DFT results

We ran DFT (r2SCAN) on monoclinic Pt₂SnTiS₈ (space group No. 12) and found that its electron effective mass is 0.40 m0.
When CaIrPd (space group Imma) is calculated with PET-OMat-S (machine-learned potential) (remark: without LO-TO splitting), the maximum zone-center phonon frequency (no LO-TO splitting) is 240 1/cm.